DFT results

Sc5SeS5 (P-1), (010) surface, 5.5 Å film by r2SCAN+SOC → E_vac − E_F 3.42 eV
(110) AgW6 surface (C2/m, No. 12), t_film = 8.1 Å by GGA-PBEsol → E_vac − E_F 4.15 eV
ordered CaGa1.5Al0.5, (010)-oriented film, approximately 9 Å thick, indexed in the ordered unit cell, with Ge on the outermost Al sites by GGA-PBEsol → E_vac − E_F 3.73 eV
Ti6AuAs2 (P-62m), (10-10) surface, 12.1 Å film by r²SCAN → E_vac − E_F 4.05 eV
Mo2Ru4CuAl (R-3m), (11-20) surface, 6.4 Å film by r²SCAN → E_vac − E_F 4.80 eV
(11-20) VTi2WC4 surface (R3m, No. 160), t_film = 4.5 Å by r²SCAN → E_vac − E_F 4.22 eV
Cu2Au3, (001)-oriented film, ~13 Å slab cut parallel to {111} of the tetragonal parent structure, with Zn occupying the outermost Au sites by HSE → E_vac − E_F 4.50 eV
(110) PdHf4 surface (I4/mmm, No. 139), t_film = 4.5 Å by GGA-PBEsol → E_vac − E_F 4.00 eV
MoNbS3Se (Pm, No. 6), 2D slab, 1-layer by r2SCAN+D3(BJ) (remark: doubtful) → E_vac − E_F 5.97 eV
In2S3, chlorine substitutional on sulfur (Cl_S) (site 3 of 3) in a sheet, sublattice concentration 1/12 by r2SCAN+D4 (remark: doubtful) → E_vac − E_F 4.30 eV
(100) Nb2TaGe2 surface (P4/mbm, No. 127), t_film = 3.4 Å by WC → E_vac − E_F 4.18 eV
RhAl8 (I4/mmm), (100) surface, 8.4 Å film by r2SCAN+SOC → E_vac − E_F 4.00 eV
(010) In3AuSr2 surface (Cm, No. 8), t_film = 7.3 Å by HSE12 → E_vac − E_F 3.55 eV
(110) RhMnTe surface (F-43m, No. 216), t_film = 8.6 Å by r²SCAN → E_vac − E_F 4.49 eV
(100) Al2AuZr surface (Cmcm, No. 63), t_film = 10.2 Å by DFT-LDA → E_vac − E_F 4.56 eV
(110) Cu5P2 surface (Ibam, No. 72), t_film = 10.2 Å by GGA-PBEsol → E_vac − E_F 4.91 eV
(001) GaPt3Fe surface (C2/c, No. 15), t_film = 8.7 Å by r2SCAN+rVV10 → E_vac − E_F 5.11 eV
YNi4Sb2 (P42/mnm), (100) surface, 11.1 Å film by HISS+SOC (remark: doubtful: the cells may differ in a second way, such as a distortion that only some of them made, so their differences needn't come from the stated change) → E_vac − E_F 4.32 eV
TaSe2, 2D slab by OFR2 → E_vac − E_F 5.40 eV
(100) NiCo2Fe2 surface (I4mm, No. 107), t_film = 7.4 Å by GGA-PBEsol → E_vac − E_F 4.37 eV
(100) In3Zr surface (I4/mmm, No. 139), t_film = 6.3 Å by GGA-PBEsol → E_vac − E_F 4.17 eV
(100) CuRhTi6 surface (I4/mmm, No. 139), t_film = 10.6 Å by BEEF-vdW → E_vac − E_F 4.15 eV
Cu4NiPt4, (001)-oriented film, film thickness ~7 Å, plane indexed on the ordered lattice by r²SCAN → E_vac − E_F 5.12 eV
(110) PdTaTiHf surface (P4mm, No. 99), t_film = 9.1 Å by mBEEF → E_vac − E_F 4.14 eV
(11-20) Ga2Mo3TiC2 surface (P3m1, No. 156), t_film = 4.5 Å by GGA-PBEsol → E_vac − E_F 3.91 eV
(10-10) AlYMg surface (P63/mmc, No. 194), t_film = 8.7 Å by GGA-PBEsol → E_vac − E_F 3.56 eV
Sr2GaSbP (P21/m), (100) surface, 20.9 Å film by mBEEF (remark: doubtful: the cells may differ in a second way, such as a distortion that only some of them made, so their differences needn't come from the stated change) → E_vac − E_F 3.22 eV
Zn2ZrGe2 (Cmcm), (001) surface, 9.5 Å film by r²SCAN → E_vac − E_F 4.52 eV
In3Zn2, (100)-oriented film, ≈11-Å-thick layer by EV93 → E_vac − E_F 3.59 eV
(100) MoTaO4 surface (Cmmm, No. 65), t_film = 10.4 Å by BEEF-vdW → E_vac − E_F 4.50 eV
(11-20) CuSrGe surface (P-6m2, No. 187), t_film = 8.3 Å by GGA-PBEsol → E_vac − E_F 3.43 eV
(100) Fe5O8 surface (C2/m, No. 12), t_film = 14.3 Å by GGA-PBEsol → E_vac − E_F 4.35 eV